According to PBEsol with a finer k-mesh on r²SCAN+rVV10 geometries, an MFM capacitor at V = 0 (film: Pca21 Hf0.5Zr0.5O2 (001), both electrodes: TiN (111) with Ti termination) (8 cation planes thick, ordered alloy, rock-salt TiN strained to fit the film, abrupt single-domain model, polarization counted from cubic fluorite, with Ti in place of all the outermost cations at its top interface, at the bottom electrode) (remark: the same calculation in r2SCAN+rVV10 missed its lab check; sensitive to spin; includes any change in the interface's bonding) has a switching-induced shift of the electron injection barrier (P away from minus toward the electrode) of 0.34 eV.
At the HSE06 on r²SCAN geometries level, an O atom (bonded to 4 In; 2.96 Å from the defect) at an O vacancy (charge 0; the missing O was bonded to 3 In and 1 Zn; nearest metals In at 1.7 Å, In at 1.9 Å, Zn at 2.2 Å, In at 2.7 Å and In at 3.5 Å) in amorphous indium gallium zinc oxide with an atomic ratio of In:Ga:Zn = 5:1:3 (remark: such values missed their lab check; a learned potential made the glass) shows a C_Q (e²qQ/h) of ¹⁷O of 2.73 MHz.
At the RPBE//r²SCAN+rVV10 level, the reaction N-Zr(NMe2)3* + NH3 → N-Zr(NH2)(NMe2)2* + HNMe2 (co-reactant's ligand exchange; following N-H* + Zr(NMe2)4 → N-Zr(NMe2)3* + HNMe2; the grafted Zr is bonded to one NH and one NH2 of the surface) on β-Si3N4(0001) surface with 6.0 NH2/nm² and 6.0 NH/nm² (surface cell area 1.50 nm²) (remark: r2SCAN+rVV10 missed its lab check on barriers; the saddle covers only part of the step) shows an energy barrier measured from the adsorbed state of 1.23 eV, an ETS relative to separated reactants of 0.90 eV and an activation energy of the reverse reaction starting from the adsorbed products of 0.92 eV.
According to r²SCAN-D4//ωB97X-D3(BJ), the electron-impact fragmentation of SrF2 gas into the cation SrF⁺ and the atomic anion F⁻ (remark: not checked against measurements) has a thermodynamic energy threshold E_thr at 0 K of 7.91 eV.
At the r²SCAN + transition-state theory with r²SCAN vibrations level, a V_Si center in orthorhombic HfSi2 (hafnium disilicide) in Cmcm (remark: this method missed its lab check on diffusion in compounds) shows a log10 of the defect diffusion coefficient along the b axis in cm²/s at 300 °C of -16.5.
According to HSE06 on r²SCAN geometries, an In atom (neighbours O at 2.07, 2.09, 2.22, 2.32, 2.35 and 2.39 Å; nearest metal Ga at 2.91 Å; 3.73 Å from the defect) at interstitial H (charge 0; as H on metal; nearest metals Zn at 1.8 Å, Zn at 1.8 Å, Zn at 3.4 Å, Zn at 3.4 Å and Ga at 3.5 Å) in InGaZnO4 (amorphous, low density, 5.53 g/cm³) (remark: a learned potential made the glass; this form is never the stable one in HSE06) has a local s spin magnetization inside the PAW sphere of -0.001 electrons, a p-orbital spin population in the atom's PAW sphere of -0.001 electrons and a spin-up minus spin-down d occupation in the atom's PAW sphere of 0.000 electrons.
At the TASK on r²SCAN geometries level, InGaZnO4 (R3m) with Sr on 25% of the Zn sites (3.1×10²¹ cm⁻³) (crystal with Ga and Zn in separate layers, periodic array of neutral dopants, at the undoped r2SCAN lattice, no spin-orbit coupling) (remark: not checked against measurements) shows a number of free charge carriers in the host bands per impurity atom of 0.00.
According to r²SCAN+rVV10, a free-standing (-101) film of 4 cation layers cut from monoclinic (P21/c) HfO2 (bare) (remark: not checked against measurements; the film left that phase as it relaxed, and what it became depends on the search; the k-mesh can miss a band edge) has an ionization energy averaged over both surfaces of 6.74 eV, an electron affinity averaged over both surfaces of 2.02 eV and a calculated Eg (counting any surface states) of 4.71 eV.
According to CCSD(T)//ωB97X-D3(BJ), the gas-phase dissociative ionization e⁻ + Si(OMe)(OEt) → Si(OEt)⁺ + OCH3 + 2 e⁻ (remark: not checked against measurements) has a thermodynamic energy threshold E_thr at 0 K of 10.90 eV.
According to rev-vdW-DF2, Ti(CH3NCH2) on the Si-terminated (021) facet of TiSi2 in the C49 structure (axis convention a < c < b) has a shortest adsorbate-to-substrate Ti–Si bond distance of 2.54 Å, a shortest bond between an Ti atom of the adsorbate and an Ti atom of the surface of 2.84 Å, a shortest adsorbate-to-substrate C–Si bond distance of 1.94 Å, a longest C-H bond length in the adsorbate of 1.11 Å, a Ti–N bond distance in the adsorbate of 1.92 Å and a longest C-N bond length in the adsorbate of 1.46 Å.
According to r2SCAN, wurtzite AlN with Sr on 12.5% of the cation sites and Ti on 12.5% of the cation sites (stress-free, one quasi-random Al36Sr6Ti6N48 cell) has an open-circuit longitudinal sound velocity along the c axis of 8.97 km/s.
According to LAK on r²SCAN geometries, an O atom (bonded to 3 In; 1.88 Å from the defect) at interstitial H (charge +1; as a hydroxyl; nearest metals Ga at 2.4 Å, In at 2.5 Å, Ga at 2.5 Å, In at 2.6 Å and In at 3.3 Å) in a-In-Ga-O (cation ratio In:Ga = 3:1) (remark: such values missed their lab check; a learned potential made the glass) has a C_Q (e²qQ/h) of ¹⁷O of 3.58 MHz.
According to B2GP-PLYP-D3(BJ)//ωB97X-D3(BJ), electron-impact polar dissociation of RhF gas to F⁻ + Rh⁺ (remark: not checked against measurements; an atom's spin-orbit lowering may be too small) has a thermodynamic energy threshold E_thr at 0 K of 7.95 eV.
At the r²SCAN+rVV10 level, a loss peak (mostly the antisymmetric N-H stretch of NH2 bonded to Si) in the infrared difference spectrum (after less before, reacting groups only, field normal to the surface, 20 cm-1 line width) of the step N-H* + MoO2Cl2 → N-MoO2Cl* + HCl on (2×1)-reconstructed Si(100) surface with each dimer capped by one NH2 and one H and all NH2 on the same side of the row (1.2 nm² supercell) (remark: the product may have lower forms) shows a harmonic vibrational frequency of 3566 1/cm.
At the r²SCAN+rVV10//rev-vdW-DF2 level, Co(tmeda)Cl adsorbed on Si-terminated CoSi2(111) (tmeda: tetramethylethylenediamine) (remark: the same calculation in rev-vdW-DF2 missed its lab check; some starts fell apart, so it may be short-lived) shows a formation energy relative to Co(s), CH4(g), NH3(g), HCl(g) and H2(g) of 3.70 eV.
At the r²SCAN+rVV10 level, a top Ni atom (originally bonded to 5 Cl) carrying 2 CNCH3 on NiCl2 surface with (10-14) orientation (surface unit cell of 1.44 nm²) shows a QTAIM charge of the Ni atom of 1.12 e, a total Bader charge on the ligands of 0.22 e, an outward displacement of the Ni atom of 0.30 Å, a smallest bond length linking the nickel atom to the surface of 2.37 Å and a remaining surface coordination of the Ni atom, ligands excluded of 4.
According to r²SCAN-D4//ωB97X-D3(BJ), the gas-phase dissociative ionization e⁻ + MeSO3H → CH3SO3⁺ (rearranged) + H + 2 e⁻ (parent molecule: methanesulfonic acid) (remark: not checked against measurements) has a thermodynamic energy threshold E_thr at 0 K of 13.02 eV.
According to PBEsol, a single Ru adatom on a MoS2 monolayer (unreacted with the surface) (remark: the same calculation in r2SCAN+rVV10 missed its lab check) has an adsorption energy relative to the isolated gas-phase atom (positive = exothermic) of 3.76 eV.
According to one-shot HSE06 on r²SCAN+rVV10 orbitals and geometries, a free-standing (111) film of 8 cation layers cut from polar orthorhombic (Pca21) ZrO2 (polar axis c, with 4 × (O replaced by 2 F) on each face per 46 Å² cell) (remark: not checked against measurements) has an energy of the uncleaved crystal above the bulk monoclinic phase (space group P21/c) of 62.4 meV per cation and an IE shift vs. bare film (from bulk Ev, avg. of both faces) of 1.39 eV.
At the RPBE level, boron at the coincidence-lattice interface between Ru(0001) and the N-terminated (0001) face of WC-type TaN (solute coverage 1 atom per 1.01 nm², 16:13 coincidence cell, 13.9° rotation, TaN strained 2.2% and 2.2%) (remark: the same calculation in r2SCAN missed its lab check; an idealized interface, with no sites tried inside the TaN; the fracture surfaces are metastable) shows a Rice-Wang change in cleavage work per impurity atom (negative when embrittling), impurity left on the Ru side of the cleaved interface of -0.30 eV.
According to ωB97M-V//ωB97X-D3(BJ), gaseous VBr2 (name: vanadium dibromide) has an energy of the optimised cation relative to the vertically ionised molecule of -0.35 eV and an anion relaxation energy (E_relaxed − E_neutral geometry) of -0.17 eV.
According to scalar-relativistic MP2, an isolated Sb⁰–Ba⁰ atom pair (lowest-energy state found, with respect to the isolated atoms) (remark: not checked against measurements) has a pair potential V(r) at r = 1 Å of 330.3 eV, a pair potential V(r) at r = 1.1 Å of 221.2 eV, a pair potential V(r) at r = 1.2 Å of 151.9 eV, a pair potential V(r) at r = 1.3 Å of 106.3 eV, a pair potential V(r) at r = 1.4 Å of 74.98 eV and a pair potential V(r) at r = 1.5 Å of 52.83 eV.
According to B3LYP-D4/C-PCM, the third saddle point along the reaction path for Si–O bond rupture by H3PO4 in water-solvated SiF3-OSiH3 (cluster model for SiO2) (3 further explicit waters, etchant at 1 mol/L, associative path; at this point: H transfer) has a Si–O distance to the leaving group of 1.811 Å and an imaginary frequency magnitude of 561 1/cm.
According to HSE06, N_O-H_i in alpha-alumina (charge +1, spin 1/2, about C1 symmetry, nucleus: Al with 5 O at 1.82 to 2.01 Å and 1 N at 2.18 Å, 2.18 Å from the atom with the most spin) (remark: the isotropic part lacks core polarization) has a ²⁷Al Fermi contact coupling A_iso of -16.8 MHz and a ²⁷Al anisotropic hyperfine constant b (A∥ = a + 2b) of 2.07 MHz.